## vacuum-separated Hf0.5Zr0.5O2 (101) slab containing 6 cation planes and constructed from the tetragonal structure (space group P42/nmc), indexed on a 3.6 × 3.6 × 5.2 Å cell, Hf and Zr in alternate planes, 1×2 cell, bare, doped with 2 La for Hf and 1 O vacancy per 90 Å² cell, dopants in the middle layers
r²SCAN+rVV10 results
remark: not checked against measurements; the doped film is only metastable
mean change on doping in the bond vectors of cation layer 1 (counted from the face with the higher vacuum level before doping): 0.10 Å
mean change on doping in the bond vectors of cation layer 2 (counted from the face with the higher vacuum level before doping): 0.10 Å
mean change on doping in the bond vectors of cation layer 3 (counted from the face with the higher vacuum level before doping): 0.16 Å
mean change on doping in the bond vectors of cation layer 4 (counted from the face with the higher vacuum level before doping): 0.38 Å
mean change on doping in the bond vectors of cation layer 5 (counted from the face with the higher vacuum level before doping): 0.26 Å
mean change on doping in the bond vectors of cation layer 6 (counted from the face with the higher vacuum level before doping): 0.20 Å

## a free-standing (101) film of 6 cation layers cut from tetragonal (P42/nmc) HfO2, indexed on a 3.6 × 3.6 × 5.2 Å cell, 1×2 cell, bare, doped with 2 Al for Hf and 1 O vacancy per 89 Å² cell, dopants in the middle layers
r²SCAN+rVV10 results
remark: not checked against measurements; the doped film is only metastable
mean change on doping in the bond vectors of cation layer 1 (counted from the surface, mean of both faces): 0.10 Å
mean change on doping in the bond vectors of cation layer 2 (counted from the surface, mean of both faces): 0.15 Å
mean change on doping in the bond vectors of cation layer 3 (counted from the surface, mean of both faces): 0.23 Å